formula & symmetry & theory & CIELAB lightness & CIE 1976 a* coordinate & color parameter b* & chroma (C*$_{ab}$) \\
\hline
SnTi$_{2}$W & P4/mmm & r²SCAN & 79 & 1 & 1 & 1 \\
HfPd$_{2}$Sb & P6$_{3}$/mmc & r²SCAN & 74 & -1 & 5 & 5 \\
Mg$_{2}$Ni$_{12}$Si$_{7}$ & P-6 & r²SCAN & 78 & 2 & 2 & 2 \\
FeNiP$_{2}$Y & I-4m2 & r²SCAN & 73 & -1 & 2 & 2 \\
AuBaGaMg$_{2}$ & I4mm & r²SCAN & 83 & 2 & 0.00 & 2 \\
CaIr$_{5}$Sc$_{4}$ & P4/mmm & r²SCAN & 79 & 3 & 25 & 26 \\
Sr3Fe2RuO9 & P-3m1 & r2SCAN+U & 62 & -9 & 9 & 13 \\
BiLaMgSn & Pmmm & r2SCAN+rVV10 & 79 & 4 & 3 & 5 \\
HfPt2Ga2 & Pmmn & r²SCAN & 76 & -2 & 2 & 3 \\
Ag$_{4}$Pt$_{5}$ & I4/mmm & r²SCAN & 85 & 1 & 6 & 7 \\
BaGe$_{2}$Pd$_{5}$ & Immm & r²SCAN & 78 & 1 & 1 & 2 \\
InSSc$_{2}$ & R-3m & r²SCAN & 79 & 0.00 & 11 & 11 \\
Au$_{3}$CuIn$_{3}$Pd$_{2}$ & P-62m & r²SCAN & 83 & 8 & 11 & 13 \\
In$_{8}$La$_{3}$Mg$_{3}$ & Immm & r²SCAN & 82 & 1 & -1 & 2 \\
LaPt$_{2}$Si$_{2}$ & P4/nmm & r²SCAN & 72 & 4 & 4 & 6 \\
B$_{2}$Mo$_{3}$ & P4/mbm & r²SCAN & 81 & 3 & 8 & 8 \\
CuPdSr$_{2}$ & P2$_{1}$/m & r²SCAN & 76 & 3 & 7 & 8 \\
As$_{4}$Ca$_{3}$CuPt$_{3}$ & Pmmm & r²SCAN & 70 & -2 & -1 & 2 \\
GaPtScSi & C2/m & r²SCAN & 78 & 1 & 2 & 2 \\
Nb$_{2}$Pd$_{8}$Pt & C2/m & r²SCAN & 83 & 0.00 & -2 & 2 \\
Hf3Rh4Cu & Pmmm & r²SCAN & 76 & -2 & 2 & 3 \\
Bi$_{2}$PdSr & Cmcm & r2SCAN+rVV10 & 74 & 5 & 9 & 10 \\
FeHfMnTi & P4mm & r²SCAN & 73 & 1 & -1 & 2 \\
P$_{5}$SSc$_{6}$ & C2/m & r²SCAN & 69 & -2 & 1 & 3 \\
ScMgNi & Cmcm & r²SCAN & 82 & 2 & 5 & 5 \\
LiCaSi2 & Pnma & r²SCAN & 66 & -4 & -2 & 4 \\
DyTlZn & P6$_{3}$/mmc & r²SCAN & 75 & 6 & -1 & 6 \\
YNiSn4 & Cmmm & r²SCAN & 81 & 2 & 3 & 3 \\
AlBaNi & P2$_{1}$3 & r²SCAN & 78 & -2 & 7 & 7 \\
Au$_{2}$BiSb & R-3m & r2SCAN+rVV10 & 91 & -2 & -3 & 4 \\
SmCoSi & P4/nmm & r²SCAN & 74 & -4 & 9 & 10 \\
Rh$_{7}$Y$_{3}$Zn$_{2}$ & R-3m & r²SCAN & 83 & 1 & 3 & 3 \\